bare W(110) surface, reaction [C6H6N]* + MoF6 → F* + [C6H6N]MoF5* at a full inhibitor layer of aniline (bound by aniline → C6H6N* + ½ H2; 2.7 per nm²), A = 1.48 nm², P = 10 Pa | transition-state theory on rev-vdW-DF2//r2SCAN+rVV10 (remark: not checked against measurements; an unconfirmed saddle; the product can fall back, so it assumes a further step that takes 1 s; with estimated vibrations) | common logarithm of the net per-site reaction rate in s⁻¹ at 250 °C, competition from other reactions ignored -2.7 | common logarithm of the net per-site reaction rate in s⁻¹ at 400 °C, competition from other reactions ignored -2.3 | common logarithm of the net per-site reaction rate in s⁻¹ at 550 °C, competition from other reactions ignored -3.7
amorphous SiO₂ with a surface F density of 4.1 nm⁻², reaction MoOCl4 → MoOCl3* + Cl*, A = 1.45 nm², P = 10 Pa | transition-state theory on r2SCAN+rVV10 (remark: this method missed its lab check on sticking probabilities; one patch of a glass that a learned potential made; the slab has a lower form; with estimated vibrations) | common logarithm of the net per-site reaction rate in s⁻¹ at 150 °C, competition from other reactions ignored -25.7 | common logarithm of the net per-site reaction rate in s⁻¹ at 250 °C, competition from other reactions ignored -21.0 | common logarithm of the net per-site reaction rate in s⁻¹ at 350 °C, competition from other reactions ignored -17.8 | common logarithm of the net per-site reaction rate in s⁻¹ at 450 °C, competition from other reactions ignored -15.4
pristine TiN(100), reaction [C6H5O]* + MoCl5 → Cl* + [C6H5O]MoCl4 at a full inhibitor layer of phenol (bound by phenol → C6H5O* + ½ H2; 5.6 per nm²), A = 1.78 nm², P = 10 Pa | transition-state theory on r2SCAN+rVV10 (remark: not checked against measurements; from a constrained structure, not a true saddle; its electronic state is in doubt; the adsorbed precursor is ionized, so this holds only at about one per cell; the final products' energy is unknown; with estimated vibrations) | common logarithm of the net per-site reaction rate in s⁻¹ at 250 °C, competition from other reactions ignored -50.7 | common logarithm of the net per-site reaction rate in s⁻¹ at 400 °C, competition from other reactions ignored -39.9 | common logarithm of the net per-site reaction rate in s⁻¹ at 550 °C, competition from other reactions ignored -33.0
a-HfO₂ (6.7 OH/nm²), reaction GaCl3 → GaCl2* + Cl* at a full inhibitor layer of aniline (bound by aniline + OH* → C6H6N* + H2O; 4.2 per nm²), A = 1.19 nm², P = 10 Pa | transition-state theory on r2SCAN+rVV10 (remark: not checked against measurements; from a constrained structure, not a true saddle; one patch of a glass that a learned potential made; the constraint may raise the top; the product can fall back, so it assumes a further step that takes 1 s; with estimated vibrations) | common logarithm of the net per-site reaction rate in s⁻¹ at 150 °C, competition from other reactions ignored -10.3 | common logarithm of the net per-site reaction rate in s⁻¹ at 250 °C, competition from other reactions ignored -10.9 | common logarithm of the net per-site reaction rate in s⁻¹ at 350 °C, competition from other reactions ignored -11.3
bare Cu(111) surface, reaction CCTBA → Co2(CO)5(C6H10)* + CO* (CCTBA = dicobalt hexacarbonyl tert-butylacetylene) at a full inhibitor layer of aniline (bound by aniline → C6H6N* + ½ H2; 5.4 per nm²), A = 1.48 nm², P = 10 Pa | transition-state theory on r2SCAN+rVV10 (remark: not checked against measurements; a product has no bond to the surface, and might desorb; a structure isn't fully relaxed; a surface atom is drawn up, over an unknown barrier; from a constrained structure, not a true saddle; its electronic state is in doubt; the product can fall back, so it assumes a further step that takes 1 s; with estimated vibrations) | common logarithm of the net per-site reaction rate in s⁻¹ at 150 °C, competition from other reactions ignored -30.2 | common logarithm of the net per-site reaction rate in s⁻¹ at 250 °C, competition from other reactions ignored -27.0 | common logarithm of the net per-site reaction rate in s⁻¹ at 350 °C, competition from other reactions ignored -24.8
bare Ru(0001) surface, reaction Ru(tmm)(CO)3 → C7H5O3Ru* + H* (by C-H scission; Ru(tmm)(CO)3 = tricarbonyl(trimethylenemethane)ruthenium) at a full inhibitor layer of 1,3-diisopropylimidazol-2-ylidene (bound by IiPr → C9H15N2* + ½ H2; 1.9 per nm²), less one molecule per cell,, A = 1.57 nm², P = 10 Pa | transition-state theory on optB88-vdW//r2SCAN+rVV10 (remark: not checked against measurements; other bonds change too; with estimated vibrations) | common logarithm of the net per-site reaction rate in s⁻¹ at 150 °C, competition from other reactions ignored 4.2 | common logarithm of the net per-site reaction rate in s⁻¹ at 250 °C, competition from other reactions ignored 4.2 | common logarithm of the net per-site reaction rate in s⁻¹ at 350 °C, competition from other reactions ignored 4.1